When α-Zn3P2O8 is calculated with r²SCAN, the mean on site force constant (Zn) is 189 N/m, the mean on site force constant (P) is 1014 N/m and the mean on site force constant (O) is 356 N/m.
When ScV2O6 [Cm] is calculated with r2SCAN+U, the mean on site force constant (Sc) is 202 N/m, the mean on site force constant (V) is 494 N/m and the mean on site force constant (O) is 234 N/m.
We ran r2SCAN+rVV10 on C4H7ClN2Na2O4S [Imma] and found that its mean on site force constant (Cl) is 56 N/m.
When Rh2Sr3O6 [R-3c] is calculated with r²SCAN, the mean on site force constant (Sr) is 121 N/m, the mean on site force constant (Rh) is 401 N/m and the mean on site force constant (O) is 163 N/m.